First-principles data

Compound  System  Method  Remark  Result
Ga dangling bond (backed by two As and one O) with added SH near the interface of Al2O3 on cation-terminated In0.5Ga0.5As(001)  0.3 Å into In0.5Ga0.5As from its cation-terminated (001) underside, which forms interface 2 with Al2O3  HISS  one site in one model; the site was built around H, so may be tight; a lower structure may be missing; the passivant also bonds to other atoms; not checked against measurements  binding energy (positive if bound) relative to a free SH radical (charge 0 before and after) 3.05 eV; binding energy (positive if bound) relative to a free SH radical (Fermi level at the VBM of In0.5Ga0.5As) 1.66 eV; binding energy (positive if bound) relative to a free SH radical (Fermi level at mid-gap of In0.5Ga0.5As) 2.08 eV; binding energy (positive if bound) relative to a free SH radical (Fermi level at the CBM of In0.5Ga0.5As) 2.50 eV
Ge dangling bond (backed by two Si and one Ge) with added SH near the interface of SiO2 on relaxed Si0.25Ge0.75(001)  distance from interface 1 into the Si0.25Ge0.75: 1.4 Å  HISS  one site in one model; the site was built around H, so may be tight; a lower structure may be missing; its depth differs with its charge; not checked against measurements  binding energy (positive if bound) relative to a free SH radical (charge 0 before and after) 2.05 eV; binding energy (positive if bound) relative to a free SH radical (Fermi level at the VBM of Si0.25Ge0.75) 2.00 eV; binding energy (positive if bound) relative to a free SH radical (Fermi level at mid-gap of Si0.25Ge0.75) 2.05 eV; binding energy (positive if bound) relative to a free SH radical (Fermi level at the CBM of Si0.25Ge0.75) 1.72 eV
O vacancy with extra SH, near the a-SiO2/a-InGaZnO4 interface  0.8 Å into the a-InGaZnO4 from interface 1  r2SCAN  one site in one model; a lower structure may be missing; the passivant doesn't stay bonded at the defect; includes a wider rearrangement of the stack; not checked against measurements  binding energy (positive if bound) relative to a free SH radical (charge +2 before and after) 2.27 eV; binding energy (positive if bound) relative to a free SH radical (Fermi level at the CBM of amorphous InGaZnO4) 3.43 eV
near-interface Ga dangling bond (3 × N back bonds) with SH added, SiO2 on polar Al0.25Ga0.75N faces  within Al0.25Ga0.75N at 0.6 Å from interface 1, formed by SiO2 and the metal-polar (0001) surface of Al0.25Ga0.75N  HISS  one site in one model; the site was built around H, so may be tight; a lower structure may be missing; the passivant also bonds to other atoms; the passivant doesn't stay bonded at the defect; the defect moves or rebonds away from this site; not checked against measurements  binding energy (positive if bound) relative to a free SH radical (Fermi level at the VBM of Al0.25Ga0.75N) 2.32 eV